First-principles data

r²SCAN run on CdGa4Sb4Se (space group R3m) finished: cell volume per atom = 28.9 Å3/atom
PBEsol run on RhCu₅ intermetallic (space group P4/mmm) finished: enthalpy of formation = 0.05 eV/atom
AM05 run on vanadium gallium carbide (V₆Ga₂C) (space group P4/mmm) finished: density of states within about 0.2 eV of the Fermi energy = 0.729 states/eV per atom
vdW-DF2 run on yttrium scandium tin carbide (YSc₂SnC) (space group P4/mmm) finished: minimum optical phonon frequency ω_min at the Γ point (imaginary modes negative) = 84.56 cm⁻¹